When a gain peak (mostly the scissor of CH2 bonded to C and O) in the infrared difference spectrum (after less before, reacting groups only, field normal to the surface, 20 cm-1 line width) of the step O-H* + Hf(OEt)4 → O-Hf(OEt)3* + EtOH on (101) surface of α-cristobalite SiO₂ with 4.9 Q³ silanols/nm² (cell area 1.6 nm²) is calculated with r2SCAN+rVV10 (remark: not checked against measurements; the product may have lower forms), the infrared intensity per cell of a single line as high as the gain peak is 2.4 km/mol.